First-principles data

[transition-state theory on HSE06-D3(BJ)//r²SCAN+rVV10 (no better than guessing on published processes)] Si(100)-(2×1) surface with one OH and one H per dimer, all OH on one side of the row, against amorphous SiO₂ with an OH density of 4.1 per nm², initial uptake of (cyclopentadienyl)tris(dimethylamido)hafnium with no inhibitor, precursor partial pressure 10 Pa (remark: r2SCAN+rVV10 missed its lab check on sticking probabilities; first steps on ideal surfaces, not a film's selectivity; one patch of a glass that a learned potential made; the slab has a lower form; this approach missed its lab check on selectivity): log10 of the uptake rate on hydroxylated Si over that on SiO2 (150 °C) = 0.0, log10 of the uptake rate on hydroxylated Si over that on SiO2 (250 °C) = 0.0, log10 of the uptake rate on hydroxylated Si over that on SiO2 (350 °C) = -0.1